DFT results

AlGa2In2N5 (Imm2) (ε_biax = -1% in the (001) plane) was studied in PBEsol, where its calculated smallest direct gap equals 0.885 eV.
Within rev-vdW-DF2, Mo4S2SeTe5 (Pm) is found to have a lattice constant a of 5.897 Å, a lattice constant b of 3.411 Å, a lattice constant c of 13.64 Å, a density of 7.050 g/cm³, a mean distance to the nearest neighbour of 2.558 Å and a β of the conventional cell of 90.06 °.